amorphous phase of In-Ga-Zn-O with 2:3:1 cation stoichiometry, O atom (bonded to 2 In, 1 Ga and 1 Zn; 2.94 Å from the defect) at interstitial H (charge +1; as a hydroxyl; nearest metals Ga at 2.3 Å, Ga at 2.6 Å, In at 2.6 Å, In at 3.0 Å and Ga at 3.0 Å); DFT-r2SCAN (remark: not checked against measurements; a learned potential made the glass; without the cell's charged background, about 0.2 eV higher per unit of positive charge; with the core hole its sign may differ); ΔEB(O 1s, initial state) with respect to the pristine-film O average: 0.23 eV; O 1s binding energy shift in the initial-state approximation, relative to the same atom without the defect: -0.05 eV